r2SCAN meta-GGA run on diffusion of the pair of substitutional Pd and a vacancy on Al sites along the Σ5 (210)[001] symmetric tilt grain boundary in L12 Al3Sc (remark: not checked against measurements) finished: ΔE_seg (reference: same defect in bulk Al3Sc, negative = segregation favored) = -1.77 eV